orthorhombic BaIrAs₂ (Cmcm, no. 63) was studied in r2SCAN+rVV10, where its ρ equals 8.79 g cm⁻³, its formation energy ΔEcp relative to the most competing phases equals 37 meV per atom, its atomisation energy per atom equals 4.84 eV/atom and its N(EF) equals 0.36 per eV per atom. Within r²SCAN, orthorhombic Ba₂CuS₃ (Immm, no. 71) is found to have a ρ of 4.46 g cm⁻³, a formation energy ΔEcp relative to the most competing phases of 41 meV per atom, an atomisation energy per atom of 4.48 eV/atom and a N(EF) of 0.11 per eV per atom.